compound, functional, remark, ΔH_diss(298 K) of the bond [kJ mol⁻¹]
the gas-phase reaction RuO4 → RuO3 + O, ωB97M(2)//PBE0-D3(BJ), not checked against measurements, 395.6